Computed values

A surface Ru atom (bonded to 6 Al and 4 Ru, and to 3 C of the adsorbate; 0.4 Å above the adsorbate-free surface's top heavy atom) beside intact adsorbed (2,4-dimethylpentadienyl)(ethylcyclopentadienyl)ruthenium on pristine RuAl(110) (surface coverage 1.00 nm⁻²) was studied in r²SCAN ΔSCF on r²SCAN+rVV10 geometries (remark: its lab check passed, but had no case like this; partly dissociated, with a bond stretched by over 18%), where its Ru 3d5/2 BE shift from the substrate signal equals 0.77 eV, its initial-state contribution to the Ru 3d5/2 core-level shift relative to the substrate peak equals 0.70 eV and its final-state (screening) contribution to the Ru 3d5/2 binding energy shift from the substrate line equals 0.07 eV.